According to r²SCAN shifted to the HSE06 gap, monoclinic barium carbonate [C2/m] has a photon energy hν at the 1 per micron onset of direct absorption of 7.19 eV, a calculated onset energy in excess of the band gap E_g of 1.16 eV, a photon energy hν at the 10 per micron onset of direct absorption of 7.69 eV, a direct absorption coefficient at 589 nm of 0.00 per μm and a theoretical maximum power conversion efficiency of a 0.5 μm thick solar cell from direct absorption of 0.0 %.
According to r²SCAN+rVV10 shifted to the HSE06 gap, monoclinic Rb2Hg2PdCl8 [C2/m] has a photon energy hν at the 1 per micron onset of direct absorption of 4.01 eV, a calculated onset energy in excess of the band gap E_g of 0.72 eV, a photon energy hν at the 10 per micron onset of direct absorption of 4.60 eV, a direct absorption coefficient at 589 nm of 0.00 per μm and a theoretical maximum power conversion efficiency of a 0.5 μm thick solar cell from direct absorption of 1.0 %.